At the r²SCAN with spin–orbit coupling level, VTa2B6 (space group P6/mmm, no. 191) shows an orbital contribution to the V magnetic moment with spins oriented along the c axis of 0.011 μ_B.